{"formula": "diamond-cubic Ge", "sg": "Fd-3m", "case": "Sb on Ge's site next to a vacancy of Ge, at the measured lattice, charge 0, spin 1/2, about Cs symmetry, nucleus: Ge with 4 Ge at 2.45 to 2.47 Å, 2.47 Å from the atom with the most spin", "xc": "DD-PBE0 on HSE06 geometries", "remark": "the isotropic part lacks core polarization", "isotropic component of the germanium-73 hyperfine tensor [MHz]": -6.03, "⁷³Ge dipolar hyperfine constant T (A∥ = a_iso + 2T) [MHz]": -1.58}
{"formula": "rutile GeO2", "case": "Cr_Ge center, charge +1, spin 1/2, about D2h symmetry, nucleus: Ge with 6 O at 1.87 to 1.96 Å, 3.46 Å from the atom with the most spin, mean of 4 alike", "xc": "HSE", "remark": "the isotropic part lacks core polarization", "isotropic component of the germanium-73 hyperfine tensor [MHz]": -3.14, "⁷³Ge dipolar hyperfine constant T (A∥ = a_iso + 2T) [MHz]": -0.25}